## amorphous Nb-Zr-O (cation ratio Nb:Zr = 50:50)
r²SCAN+rVV10 results
remark: a learned potential made the glass
300 K min. thermal conductivity (Cahill-Pohl): 0.97 W/mK
high-temperature amorphous limit of thermal conductivity (Cahill–Pohl): 1.1 W/mK
longitudinal acoustic (LA) sound velocity vLA: 5.38 km/s
shear wave velocity: 2.80 km/s

## amorphous Si33.4Zr4.1O37.5N25
r²SCAN+rVV10 results
remark: a learned potential made the glass
300 K min. thermal conductivity (Cahill-Pohl): 1.3 W/mK
high-temperature amorphous limit of thermal conductivity (Cahill–Pohl): 1.6 W/mK
longitudinal acoustic (LA) sound velocity vLA: 7.48 km/s
shear wave velocity: 4.29 km/s

## amorphous boron-carbon-nitrogen (30 at.% B, 56 at.% C and 14 at.% N, mass density 2.801 g cm⁻³)
r²SCAN+rVV10 results
remark: a learned potential made the glass
300 K min. thermal conductivity (Cahill-Pohl): 1.9 W/mK
high-temperature amorphous limit of thermal conductivity (Cahill–Pohl): 4.5 W/mK
longitudinal acoustic (LA) sound velocity vLA: 13.6 km/s
shear wave velocity: 8.01 km/s

## amorphous C:H (12 at.% H, mass density 3.036 g cm⁻³)
r²SCAN+rVV10 results
remark: a learned potential made the glass; the glass is under strong stress
300 K min. thermal conductivity (Cahill-Pohl): 1.9 W/mK
high-temperature amorphous limit of thermal conductivity (Cahill–Pohl): 6.2 W/mK
longitudinal acoustic (LA) sound velocity vLA: 15.9 km/s
shear wave velocity: 10.1 km/s

## amorphous Sb24As10Te58Se8
r²SCAN+rVV10 results
remark: a learned potential made the glass; its conductivities tend to be high
300 K min. thermal conductivity (Cahill-Pohl): 0.24 W/mK
high-temperature amorphous limit of thermal conductivity (Cahill–Pohl): 0.24 W/mK
longitudinal acoustic (LA) sound velocity vLA: 2.20 km/s
shear wave velocity: 1.18 km/s

## amorphous Zn-Sn-Al-O (cation ratio Zn:Sn:Al = 60:32:8)
r²SCAN+rVV10 results
remark: a learned potential made the glass
300 K min. thermal conductivity (Cahill-Pohl): 1.0 W/mK
high-temperature amorphous limit of thermal conductivity (Cahill–Pohl): 1.1 W/mK
longitudinal acoustic (LA) sound velocity vLA: 5.39 km/s
shear wave velocity: 2.73 km/s

## amorphous ITO (Sn:In = 73:27)
r²SCAN+rVV10 results
remark: a learned potential made the glass
300 K min. thermal conductivity (Cahill-Pohl): 0.95 W/mK
high-temperature amorphous limit of thermal conductivity (Cahill–Pohl): 1.1 W/mK
longitudinal acoustic (LA) sound velocity vLA: 5.17 km/s
shear wave velocity: 2.63 km/s

## amorphous Hf77La18Si5 oxide
r²SCAN+rVV10 results
remark: a learned potential made the glass
300 K min. thermal conductivity (Cahill-Pohl): 0.87 W/mK
high-temperature amorphous limit of thermal conductivity (Cahill–Pohl): 0.96 W/mK
longitudinal acoustic (LA) sound velocity vLA: 4.73 km/s
shear wave velocity: 2.38 km/s

## amorphous germanium-arsenic-tellurium-selenium (41 at.% Ge, 20 at.% As, 31 at.% Te and 8 at.% Se)
r²SCAN+rVV10 results
remark: a learned potential made the glass; its conductivities tend to be high
300 K min. thermal conductivity (Cahill-Pohl): 0.34 W/mK
high-temperature amorphous limit of thermal conductivity (Cahill–Pohl): 0.34 W/mK
longitudinal acoustic (LA) sound velocity vLA: 2.74 km/s
shear wave velocity: 1.54 km/s

## amorphous Ta-Bi-Ti-Nb-O (cation ratio Ta:Bi:Ti:Nb = 50:30:12:8)
r²SCAN+rVV10 results
remark: a learned potential made the glass
300 K min. thermal conductivity (Cahill-Pohl): 0.65 W/mK
high-temperature amorphous limit of thermal conductivity (Cahill–Pohl): 0.69 W/mK
longitudinal acoustic (LA) sound velocity vLA: 3.50 km/s
shear wave velocity: 1.91 km/s

## amorphous Zn-Ga-Zr-In-O (cation ratio Zn:Ga:Zr:In = 49:25:20:6)
r²SCAN+rVV10 results
remark: a learned potential made the glass
300 K min. thermal conductivity (Cahill-Pohl): 0.96 W/mK
high-temperature amorphous limit of thermal conductivity (Cahill–Pohl): 1.1 W/mK
longitudinal acoustic (LA) sound velocity vLA: 5.21 km/s
shear wave velocity: 2.64 km/s

## amorphous Al-La-Mg-O (cation ratio Al:La:Mg = 39:37:24)
r²SCAN+rVV10 results
remark: a learned potential made the glass
300 K min. thermal conductivity (Cahill-Pohl): 0.96 W/mK
high-temperature amorphous limit of thermal conductivity (Cahill–Pohl): 1.1 W/mK
longitudinal acoustic (LA) sound velocity vLA: 5.54 km/s
shear wave velocity: 2.86 km/s